DFT results

PBEsol ΔSCF on HSE06+D3(BJ) geometries run on single-layer MoS2 with an amorphous Al2O3 overlayer, O atom (bonded to 3 Al at 1.79 to 1.83 Å; 3.0 Å from the defect's centre; 2.3 Å into the amorphous Al2O3 from the interface) at an O dangling bond (backed by one Al) (charge +1; 0.2 Å into the amorphous Al2O3 from the interface) in a stack (remark: atoms' shifts narrowly missed their lab check; one small model of the interface; atoms move off their sites) finished: core-level O 1s binding-energy shift (relative to the same atom without the defect) = -0.12 eV, initial-state part of the O 1s shift (relative to the same atom without the defect) = -0.06 eV, final-state (screening) part of the O 1s shift (relative to the same atom without the defect) = -0.06 eV
HSE06 (relaxed in HSE06) run on interstitial Cl in amorphous InGaZnO4 (cooled at 3 K/ps), mean over sites, Fermi level at the conduction band minimum, against ½Cl2 (remark: a learned potential made the glass; not checked against measurements) finished: formation energy (charge -1) = -0.54 eV
DFT (r2SCAN) run on amorphous phase of In-Ga-Zn-O with 5:1:6 cation stoichiometry, O atom (neighbours Zn at 1.90 Å (which has 3 O), Zn at 2.00 Å (4 O), In at 2.05 Å (4 O); 2.77 Å from the defect) at an O vacancy holding one H (charge 0; as H on metal; the missing O was bonded to 1 In and 3 Zn; nearest metals Zn at 1.9 Å, Zn at 2.0 Å, In at 2.2 Å, Zn at 2.2 Å and Zn at 3.1 Å) (remark: not checked against measurements; a learned potential made the glass; it may ionize in a larger cell; this form is never the stable one in HSE06) finished: isotropic ¹⁷O hyperfine coupling = -57.8 MHz, principal ¹⁷O hyperfine value (smallest in size) = -53.7 MHz, principal ¹⁷O hyperfine value (middle in size) = -54.6 MHz, principal ¹⁷O hyperfine value (largest in size) = -65.1 MHz
ωB97M-V/SMD//B3LYP-D4 run on the fourth transition state in the aqueous cleavage of the Ge-O bond of GeF3-OSiH3 (a cluster model of SiGe's oxide) by H3PO4, 3 further explicit waters, etchant at 1 mol/L, associative path; at this point: H transfer finished: Ge-O Wiberg bond order (bond to the leaving group) = 0.40, intrinsic atomic orbital charge on the central Ge = 1.83 e, intrinsic atomic orbital charge on the leaving O = -0.81 e
PBE0-D3(BJ)//ωB97X-D3(BJ) run on gas-phase dissociative ionization e⁻ + MoCp2Br2 → MoCpBr2⁺ + Cp + 2 e⁻ (remark: not checked against measurements) finished: thermochemical threshold energy at 0 K = 9.73 eV
hybrid DFT (HSE06) run on ZnO, Cu_Zn–V_O complex, charge +2, spin 1/2, about Cs symmetry, nucleus: Zn with 4 O at 1.95 to 1.97 Å, 3.33 Å from the atom with the most spin, mean of 2 alike (remark: the isotropic part lacks core polarization) finished: isotropic ⁶⁷Zn hyperfine coupling a = -1.44 MHz, axial ⁶⁷Zn hyperfine coupling b (A∥ = a + 2b) = 0.25 MHz
PBEsol ΔSCF on r2SCAN+rVV10 geometries run on OH-terminated amorphous SiO2 (4.1 OH nm⁻²), C atom (bonded to 3 H and Al) of intact adsorbed AlMeCl2, adsorbed at an areal density of 0.69/nm² (remark: its lab check passed, but had no case like this; one small patch, and a learned potential made the glass; the surface is metastable, as it has a lower form) finished: core-level C 1s binding energy (from the vacuum level of the adsorbate-free surface, calibrated to one measured line) = 289.13 eV
PBEsol ΔSCF on r2SCAN+rVV10 geometries run on dimerized Si(100) (2×1) with a monolayer of Cl, one on each dimer atom, C atom (bonded to 2 N, and to Si of the surface) of intact adsorbed 1,3-dimethylimidazol-2-ylidene, adsorbed at an areal density of 0.85/nm² (remark: a bond of the surface opens; less sure, as electrons probably drifted into a level that the hole pulls down) finished: core-level C 1s binding energy (from the vacuum level of the adsorbate-free surface, calibrated to one measured line) = 292.08 eV
ωB97X-D3(BJ) run on transition state of the gas-phase oxidative addition Ir(C2H4)Cp + CH3OH → IrH(C2H4)(CH3O)Cp, on the singlet potential energy surface finished: O-H distance (breaking bond) = 1.34 Å, O-H Mayer bond order (breaking bond) = 0.36, Ir-O distance (forming bond) = 2.12 Å, Ir-O Mayer bond order (forming bond) = 0.43, Ir-H distance (forming bond) = 1.64 Å, Ir-H Mayer bond order (forming bond) = 0.57
r2SCAN on HSE06 geometries run on β-Si3N4 [P63/m], C on N's site next to a vacancy of N, charge +1, spin 1/2, on the N site with 3 Si at a mean 1.74 Å and the N site with 3 Si at a mean 1.74 Å, about C1 symmetry, nucleus: Si with 3 N at 1.73 to 1.75 Å and 1 C at 1.85 Å, 1.85 Å from the atom with the most spin (remark: this charge is never the stable one) finished: net spin on the atom (in its Voronoi cell) = 0.009 electrons
ωB97M-V//PBE0-D3(BJ) run on the gas-phase reaction Al(NHtBu)3 → Al(NH2)(NHtBu)2 + Me2C=CH2 (remark: not checked against measurements) finished: reaction enthalpy at 298 K = 54.4 kJ/mol, Gibbs energy of reaction at 298 K and 1 bar = -6 kJ/mol, Gibbs energy of reaction at 500 K and 1 bar = -50 kJ/mol, Gibbs energy of reaction at 700 K and 1 bar = -94 kJ/mol
harmonic transition-state theory on r2SCAN+rVV10//rev-vdW-DF2 run on the reaction CH3NC(CH3)NCH2* + O* → CH3NC(CH3)NCH* + OH* on Ir(111) (remark: the same calculation in rev-vdW-DF2 missed its lab check on barriers) finished: log10 of the forward rate constant in s⁻¹ (200 °C, per site at unit coverages) = -1.4, log10 of the forward rate constant in s⁻¹ (300 °C, per site at unit coverages) = 1.2, log10 of the forward rate constant in s⁻¹ (400 °C, per site at unit coverages) = 2.9, log10 of the backward rate constant in s⁻¹ (300 °C, per site at unit coverages) = 3.6
r2SCAN-D4//ωB97X-D3(BJ) run on symmetric cleavage of gas-phase Si2H4 to give SiH2 + SiH2, parent molecule: disilene (remark: not checked against measurements) finished: bond dissociation energy at 0 K = 2.99 eV
ωB97M-V//ωB97X-D3(BJ) run on the gas-phase dissociation ZnCpMe⁻ (rearranged) → ZnMe⁻ + Cp (remark: not checked against measurements; the ion is at best metastable) finished: dissociation energy at 0 K = 2.03 eV
B2GP-PLYP-D3(BJ)//ωB97X-D3(BJ) run on e + SiHFCl → Cl + SiHF+ + 2e (dissociative ionization, gas phase) (remark: not checked against measurements) finished: thermochemical threshold energy at 0 K = 12.72 eV
DFT (r2SCAN) run on Si on Ti's site in a stack of monoclinic HfO2(001) between Ti3AlC(001) electrodes, in the electrode's outer plane at interface 1, at a site bonded to 4 Al + 1 C + 1 O, 7.5×10¹³ per cm² (remark: one site in one model; includes another atom's leaving its site) finished: length of the Si atom's shortest bond, to C = 1.99 Å, Bader charge of the Si atom = -0.55 e
hybrid DFT (HSE06) run on wurtzite AlN with Ca on 8.33% of the cation sites and Si on 8.33% of the cation sites, stress-free, one quasi-random Al40Ca4Si4N48 cell (remark: not checked against measurements) finished: lattice constant a = 3.142 Å, lattice constant c = 5.030 Å
PBEsol on r2SCAN+rVV10 geometries run on substrate-free HfO2 film 8 cation layers thick, cut parallel to the (011) plane of the monoclinic P21/c crystal, 1 O per face in a 37 Å² surface unit cell, each replaced with 2 Cl (remark: not checked against measurements) finished: surface energy (mean of both faces, relative to the crystal and free HCl and H2O at 0 K) = 0.52 J/m², energy relative to the bulk monoclinic (P21/c) phase and free HCl and H2O at 0 K = 151.9 meV per cation, energy change from the bare film (per O replaced by 2 Cl, taking up HCl and giving off H2O, negative if favorable) = -2.587 eV, magnitude of the difference between its faces' vacuum levels = 0.00 eV
rev-vdW-DF2 run on step in which adsorbed CHCHCH(O)CHCCC and adsorbed O react to give adsorbed CCHCH(O)CHCCC and adsorbed OH on Ru(10-11) (remark: a much lower path may exist) finished: C-H distance in the transition state (breaking bond) = 1.30 Å, H-O distance in the transition state (forming bond) = 1.30 Å, magnitude of the transition state's imaginary frequency (rigid slab) = 1311 cm-1, net Bader charge on the adsorbate in the transition state = -2.36 e, zero-point correction to the forward barrier = -0.09 eV
optB88-vdW//rev-vdW-DF2 run on cyclo[BBB] adsorbed on Rh(111) (remark: the same calculation in rev-vdW-DF2 missed its lab check; some starts fell apart, so it may be short-lived) finished: formation energy (against BH3(g) and H2(g)) = -2.45 eV
RPBE//rev-vdW-DF2 run on Ta(NH3)Br3_ads → Ta(HBr)(NH2)Br2_ads on TaN(10-11) (ε phase, N surface termination) (remark: this method puts whole depositions too far uphill) finished: reaction energy (each species adsorbed separately) = 1.36 eV
r2SCAN+rVV10 run on C on B's site beside C on N's site in free-standing monolayer h-BN (remark: the electrons may not be bound; the conduction band edge is a weakly bound state; such values missed their lab check) finished: transition level below conduction band (0/-1) = -0.17 eV
B2GP-PLYP-D3(BJ)//ωB97X-D3(BJ) run on polar dissociation of an isolated GaI2 molecule to GaI⁺ and I⁻ by electron impact (remark: not checked against measurements) finished: thermochemical threshold energy at 0 K = 7.21 eV
ωB97M-V//ωB97X-D3(BJ) run on reaction TiF(NH2)(g) + e⁻ → TiF⁻(g) + NH2(g) (remark: not checked against measurements) finished: thermochemical threshold energy at 0 K = 3.03 eV
rev-vdW-DF2 run on surface reaction MoOBr4(ads) → MoOBr3(ads) + Br(ads) on the Mo/N-terminated (001) plane of β-Mo2N (remark: this method missed its lab check) finished: activation barrier from the adsorbed reactant = 0.02 eV, energy of the transition state relative to the gas-phase reactant = -6.44 eV
ωB97M-V//ωB97X-D3(BJ) run on reaction HONO(g) + e⁻ → NO⁺(g) + OH(g) + 2e⁻, parent molecule: nitrous acid finished: thermochemical threshold energy at 0 K = 11.41 eV
DFT-PBEsol run on lone Ru adatom on two epitaxial Co monolayers strained to the in-plane lattice of the underlying Cu(100) (remark: the added element's arrangement is assumed) finished: distance to the nearest Co atom (at its lowest site) = 2.37 Å, height above the clean surface's outermost atom (at its lowest site) = 1.60 Å, Bader charge (at its lowest site) = -0.22 e, magnitude of its Hirshfeld spin moment (at its lowest site) = 1.70 μB
transition-state theory on rev-vdW-DF2//r2SCAN+rVV10 run on bare W(110) surface, tricarbonyl(trimethylenemethane)ruthenium adsorbed on a full inhibitor layer of butanethiol (bound by BuSH → C4H9* + S* + ½ H2; 2.7 per nm²), 10 Pa gas pressure, 1.48 nm² cell (remark: not checked against measurements; with estimated vibrations) finished: log10 of the equilibrium fractional coverage by the intact molecule, ignoring reactions (250 °C) = -9.6
r2SCAN-D4//ωB97X-D3(BJ) run on polar dissociation of an isolated Sn(GeH3)Cl3 molecule to Sn(GeH3)Cl2⁺ and Cl⁻ by electron impact (remark: not checked against measurements) finished: thermochemical threshold energy at 0 K = 7.66 eV
HSE06-D3(BJ)//r2SCAN+rVV10 run on native oxide of Co metal (wurtzite CoO(0001) model, 5.7 bridging OH groups per nm²), reaction RuCp2 → C10H9Ru* + H* (by C-H scission, and then H2O leaves to the gas, taking the surface's OH with it; RuCp2 = bis(cyclopentadienyl)ruthenium), cell footprint 1.40 nm² (remark: r2SCAN+rVV10 missed its lab check on barriers; a higher saddle may lie on the way; an unconfirmed saddle) finished: activation barrier (from the adsorbed state) = 0.84 eV, transition-state energy (relative to the separated reactants) = 0.07 eV
harmonic transition-state theory on RPBE//rev-vdW-DF2 run on surface reaction RuCl4(ads) + AlCl2(ads) → AlCl3(ads) + RuCl3(ads) on Al-terminated RuAl(100) (remark: the saddle is only one stage's, and another may be higher; DFT didn't follow the whole path) finished: log10 of the forward rate constant in s⁻¹ (200 °C, per site at unit coverages) = 6.6, log10 of the forward rate constant in s⁻¹ (300 °C, per site at unit coverages) = 7.6, log10 of the forward rate constant in s⁻¹ (400 °C, per site at unit coverages) = 8.2
HSE06 on r2SCAN geometries run on indium gallium oxide (amorphous, 1 In per 1 Ga), O atom (bonded to 3 In and 1 Ga; 2.82 Å from the defect) at an O vacancy holding one H (charge -1; as H on metal; the missing O was bonded to 1 In and 2 Ga; nearest metals Ga at 1.9 Å, Ga at 2.1 Å, In at 2.2 Å, In at 3.5 Å and Ga at 3.7 Å) (remark: such values missed their lab check; a learned potential made the glass; metals trap two of the electrons, and in HSE06 such forms are almost never as stable as charge +1) finished: quadrupole coupling C_Q of ¹⁷O = 2.84 MHz